First-principles data

1. shorted MFM stack of ZrN(110)/o-Hf0.5Zr0.5O2(001) (Pca21)/ZrN(110), 8-cation-plane film, ordered alloy, ZrN (rock salt) strained in-plane to the film, abrupt interfaces, single domain, P referenced to cubic fluorite, plane 1 at the interface P points away from: r2SCAN+rVV10 (remark: not checked against measurements; the electrode is strained by up to 6.4%; an electrode reconstructed) mean cation Bader charge in cation plane 1 2.57 e, mean cation Bader charge in cation plane 2 2.66 e, mean cation Bader charge in cation plane 3 2.67 e, mean cation Bader charge in cation plane 4 2.67 e, mean cation Bader charge in cation plane 5 2.67 e, mean cation Bader charge in cation plane 6 2.66 e
2. orthorhombic (Pca2_1) HfO2(111) ferroelectric capacitor with Ru(0001) electrodes at zero bias, 6 cation planes thick, hcp Ru strained to fit the film, abrupt single-domain model, polarization counted from cubic fluorite, polarized from bottom to top, with one O vacancy just under cation plane 3 from the bottom (by its place in the cubic fluorite), on a site that is fourfold in the bulk, one per 45 Å², neutral cell, planes counted from the interface that the polarization points away from: r2SCAN+rVV10 (remark: not checked against measurements) mean cation Bader charge in cation plane 1 2.57 e, mean cation Bader charge in cation plane 2 2.62 e, mean cation Bader charge in cation plane 3 2.41 e, mean cation Bader charge in cation plane 4 2.66 e, mean cation Bader charge in cation plane 5 2.66 e, mean cation Bader charge in cation plane 6 2.51 e